Task: estimate the MACE-MPA-0 (machine-learned potential) result for TiMnIrSn (space group F-43m).
Answer: lowest q = 0 optical phonon frequency ν_opt (minus sign if imaginary) 148.8 cm^-1

Q: What does r²SCAN give for RbCdYBr6 (space group P312)?
A: The lowest q = 0 optical phonon frequency ν_opt (minus sign if imaginary) is 31.61 cm^-1, the direction-averaged optical dielectric constant is 2.914, the long-wavelength index of refraction (isotropic average) is 1.707 and the double refraction (n_e − n_o) is -0.118.

Task: estimate the PBEsol result for Ba3Cu2O5 (space group Immm).
Answer: lowest q = 0 optical phonon frequency ν_opt (minus sign if imaginary) 69.35 cm^-1

Task: estimate the PET-MAD-S 1.6 (machine-learned potential) result for NbWV2Ge2 (space group P4mm).
Answer: lowest q = 0 optical phonon frequency ν_opt (minus sign if imaginary) 94.28 cm^-1

Task: estimate the PBEsol result for Fe3Co4Ge2 (space group P-3m1).
Answer: lowest q = 0 optical phonon frequency ν_opt (minus sign if imaginary) 121.0 cm^-1

Task: estimate the PBEsol result for V4GaGe (space group P4/mmm) (+2% biaxial strain in the (001) plane, other dimensions held).
Answer: lowest q = 0 optical phonon frequency ν_opt (minus sign if imaginary) 128.1 cm^-1

Q: What does PBEsol give for AgCu2Al2 (space group P3m1)?
A: The lowest q = 0 optical phonon frequency ν_opt (minus sign if imaginary) is 100.1 cm^-1.

Q: What does PBEsol give for PdCoO2 delafossite (-0.75% uniaxial strain along [1-100])?
A: The lowest q = 0 optical phonon frequency ν_opt (minus sign if imaginary) is 160.8 cm^-1.

Task: estimate the r²SCAN result for InAlN2 (space group R3m) (+0.8% biaxial strain in the (10-10) plane).
Answer: lowest q = 0 optical phonon frequency ν_opt (minus sign if imaginary) 143.5 cm^-1, κ_l,avg (300 K) 78.43 W m⁻¹ K⁻¹, lattice thermal conductivity perpendicular to the c axis at 300 K 86.19 W m⁻¹ K⁻¹, c-axis lattice thermal conductivity at 300 K 62.89 W m⁻¹ K⁻¹ and average lattice thermal conductivity of the isotopically pure crystal at 300 K 79.27 W m⁻¹ K⁻¹

Task: estimate the r²SCAN result for Sr6S5 (space group C2/m).
Answer: lowest q = 0 optical phonon frequency ν_opt (minus sign if imaginary) 85.57 cm^-1, κ_l,avg (300 K) 5.782 W m⁻¹ K⁻¹ and average lattice thermal conductivity of the isotopically pure crystal at 300 K 5.810 W m⁻¹ K⁻¹

Task: estimate the AM05 result for Cd3Hg2S4Te (space group R3m).
Answer: lowest q = 0 optical phonon frequency ν_opt (minus sign if imaginary) 11.54 cm^-1

Q: What does LDA give for CaCo2Si2N (space group I4/mmm)?
A: The lowest q = 0 optical phonon frequency ν_opt (minus sign if imaginary) is 148.6 cm^-1.

Q: What does PBEsol give for PdCu2Sn2 (space group P-6m2)?
A: The lowest q = 0 optical phonon frequency ν_opt (minus sign if imaginary) is 39.16 cm^-1.

Task: estimate the PBEsol result for SrAl2C2 (space group P-3m1) (+1% biaxial strain in the (0001) plane).
Answer: lowest q = 0 optical phonon frequency ν_opt (minus sign if imaginary) 143.8 cm^-1, κ_l,avg (300 K) 18.04 W m⁻¹ K⁻¹, lattice thermal conductivity perpendicular to the c axis at 300 K 20.81 W m⁻¹ K⁻¹, c-axis lattice thermal conductivity at 300 K 12.51 W m⁻¹ K⁻¹ and average lattice thermal conductivity of the isotopically pure crystal at 300 K 18.19 W m⁻¹ K⁻¹

Q: What does HSE06 give for Ag2CrO2 (space group P-3m1)?
A: The lowest q = 0 optical phonon frequency ν_opt (minus sign if imaginary) is 32.92 cm^-1.

Q: What does rVV10 give for MoSe2 (space group P63mc)?
A: The lowest q = 0 optical phonon frequency ν_opt (minus sign if imaginary) is 25.83 cm^-1.

Q: What does MEAM (force field) give for Pd4Ni (space group I4/mmm) (+2% uniaxial strain along [110])?
A: The lowest q = 0 optical phonon frequency ν_opt (minus sign if imaginary) is 79.05 cm^-1.

Q: What does HSE06 give for Pd3Cd2 (space group I4/mmm)?
A: The lowest q = 0 optical phonon frequency ν_opt (minus sign if imaginary) is 91.35 cm^-1.

Task: estimate the HSE03 result for MgRhCuSn (space group F-43m).
Answer: lowest q = 0 optical phonon frequency ν_opt (minus sign if imaginary) 101.6 cm^-1

Q: What does PBEsol give for TiZr2N (space group Immm) (on the lattice of HfZr2N)?
A: The lowest q = 0 optical phonon frequency ν_opt (minus sign if imaginary) is 160.3 cm^-1.

Q: What does r²SCAN give for Sc4HfTaCo6 (space group I4/mmm)?
A: The lowest q = 0 optical phonon frequency ν_opt (minus sign if imaginary) is 90.50 cm^-1.

Task: estimate the MACE-MPA-0 (machine-learned potential) result for TaVSi (space group Imma).
Answer: lowest q = 0 optical phonon frequency ν_opt (minus sign if imaginary) 109.5 cm^-1

Q: What does r²SCAN give for MnCo2AuN (space group P4/mmm) (on the lattice of MnCo2CuN)?
A: The lowest q = 0 optical phonon frequency ν_opt (minus sign if imaginary) is 153.5 cm^-1.

Task: estimate the r²SCAN+D3(BJ)-ATM result for rutile TiO2 (space group P42/mnm).
Answer: lowest q = 0 optical phonon frequency ν_opt (minus sign if imaginary) 85.00 cm^-1, direction-averaged optical dielectric constant 6.992, long-wavelength index of refraction (isotropic average) 2.644 and double refraction (n_e − n_o) 0.224
In the lab, it shows an electronic permittivity of 7.37 (rutile, weighted mean over directions), a refractive index of 2.76 (rutile, powder, pigment) and a size of the birefringence of 0.29 (rutile, at 589 nm, uniaxial positive).